DFT results

With r2SCAN, we obtain for Ag3As11 (Cm) a magnetization M of 0.00 μB/atom.

Calculations on Cu2In9O2N6 (I-4m2) with r2SCAN yield a magnetization M of 0.00 μB/atom.

Calculations on Re2Mn3Si (P6_3/mmc) with r2SCAN yield a magnetization M of 0.00 μB/atom.

Calculations on Co2PdSn4 (R-3m) with PBEsol yield a magnetization M of 0.00 μB/atom.

With B3LYP, we obtain for Bi2BeO4 (Fddd) a magnetization M of 0.00 μB/atom.

With r2SCAN, we obtain for Ca3BeAl6O13 (R3m) a magnetization M of 0.00 μB/atom.

Calculations on Co4Cr2O9 (Pbcn) with r2SCAN yield a magnetization M of 0.00 μB/atom.

With r2SCAN, we obtain for Ta3N2 (R-3c) a magnetization M of 0.00 μB/atom.

Calculations on TlAg2Ga3Al4S12 (P2_1) with r2SCAN yield a magnetization M of 0.00 μB/atom.

With r2SCAN, we obtain for CsTlP2S6 (Imm2) a magnetization M of 0.00 μB/atom.

Calculations on Cu2Si3B2S10 (C222) with r2SCAN yield a magnetization M of 0.00 μB/atom.

With r2SCAN, we obtain for NiCu5Be2 (P4/mmm) (remark: the magnetic order is undecided) a magnetization M of 0.03 μB/atom.

With r2SCAN, we obtain for KLaAlNbO6 (F-43m) a magnetization M of 0.00 μB/atom.

With rev-vdW-DF2, we obtain for CsAu3 (R-3m) a magnetization M of 0.00 μB/atom.

Calculations on LiGaTe2 (P-3m1) with r2SCAN+rVV10 yield a magnetization M of 0.00 μB/atom.

With r2SCAN, we obtain for Na5LiB6O12 (C2) a magnetization M of 0.00 μB/atom.